We ran HSE06 on the neutral silver vacancy (site 2 of 2) in Au-Ag compound Au2Ag3 (C2/m) (supercell of 30 atoms) and found that its mean density of states in a window of roughly ±0.4 eV centred on EF is 0.215 states/eV per atom.